DFT results

Task: estimate the r2SCAN+D4 result for GaAl$_{2}$Sb$_{3}$ (010) [Cc] (slab thickness = 13.0 Å).
Answer: theoretical E$_{g}$ 0.87 eV

Task: estimate the HSE06 result for BaPdO3 [P63mc].
Answer: theoretical E$_{g}$ 3.48 eV

Q: What does HISS give for BaPtZn (11$\bar{2}$0) [P$\bar{6}$m2] (slab thickness = 17.5 Å)?
A: The theoretical E$_{g}$ is 0.00 eV.

Q: What does N12-SX give for ilmenite NiTiO3 [R-3]?
A: The theoretical E$_{g}$ is 3.58 eV.

Task: estimate the r2SCAN result for HfIrSn (110) [F$\bar{4}$3m] (slab thickness = 8.9 Å).
Answer: theoretical E$_{g}$ 0.00 eV

Q: What does HSE06 give for a (001) thin film of TaNb$_{2}$ (approximately 10 Å thick, with V on the outermost Nb sites)?
A: The theoretical E$_{g}$ is 0.00 eV.

Task: estimate the PBEsol result for Co$_{4}$PtNi$_{2}$ (11$\bar{2}$0) [R3m] (slab thickness = 5.1 Å) (remark: doubtful: the cell isn't fully relaxed).
Answer: theoretical E$_{g}$ 0.00 eV

Q: What does HSE06 give for the (11-20) surface of TiNbMo [P3m1] (6.7 Å film)?
A: The theoretical E$_{g}$ is 0.00 eV.

Task: estimate the r2SCAN result for Sr$_{2}$CuSi (11$\bar{2}$0) [R3m] (slab thickness = 6.2 Å).
Answer: theoretical E$_{g}$ 0.00 eV

Q: What does PBEsol+DMFT give for TiW$_{2}$CrN$_{2}$ (110) [P4mm] (slab thickness = 6.3 Å)?
A: The theoretical E$_{g}$ is 0.00 eV.

Q: What does HSE06+D3 give for a 2D slab of CaI$_{2}$ [R$\bar{3}$m] (4 monolayers)?
A: The theoretical E$_{g}$ is 4.82 eV.
Experimentally, bulk CaI2 (P-3m1) has a band gap of 6.0 eV.

Q: What does HSE06 give for GaAl$_{2}$AsSb$_{2}$ [Cm]?
A: The theoretical E$_{g}$ is 1.44 eV.